Calculated properties

* orthorhombic Mg₂Au₂Ga (No. 71): DFT-LDA formation energy -0.45 eV per atom
* orthorhombic ordered LaAs₀.₈Sb₀.₂ (No. 71): TPSS calculated band gap 0.00 eV
* trigonal MgCd₃SeTe₃ (No. 156): MN15-L onset of strong absorption (10 per μm) 2.792 eV, reflectance at 589 nm 23.91 %, refractive index at 589 nm 2.906, extinction coefficient at 589 nm 0.147, refractive index at 193 nm 1.754, extinction coefficient at 193 nm 2.126
* tetragonal ordered InAs₀.₂₅Sb₀.₇₅ (No. 121): SOGGA calculated band gap 0.00 eV